Simulation summary

* monoclinic LaRh3P2 (lanthanum rhodium phosphide) (C2/m): DFT (r2SCAN) E_f -1.1 eV atom⁻¹
* PuZrB4 (P6/mmm): DFT (r2SCAN) electronic density of states at the Fermi level N(E_F) 0.30 per eV per atom
* rutile NiF2: r2SCAN+U 3d-projected electron count per Ni site in the occupied bands 8.1, normalized first moment of the occupied Ni 3d projected density of states about the VBM -1.72 eV, 2p-projected electron count per F site in the occupied bands 5.7, normalized first moment of the occupied F 2p projected density of states about the VBM -3.37 eV
* orthorhombic CuAuIn2S4 (copper gold indium sulfide) (Fmm2): r2SCAN+SOC VB spin splitting 19 meV, linear-in-k valence-band spin-splitting parameter 0.30 eV Å, SOC-induced conduction-band spin splitting 0.00 meV, conduction band spin splitting parameter α_c 0.09 eV Å